compound; space group; method; remark; result
WC-type tungsten mononitride; -; LDA; doubtful: the k-mesh, or the interpolation on it, may be too coarse; DOS near EF (about ±0.2 eV) 0.497 states/eV per atom
MoTiH; Amm2; PBEsol; -; "cell parameter a 4.132 Å; lattice parameter b 3.383 Å; c lattice constant 4.872 Å; mass per unit volume 7.063 g cm⁻³; average nearest-neighbor distance ⟨dNN⟩ 1.915 Å; shortest center-to-vertex distance in the H coordination polyhedron 1.797 Å"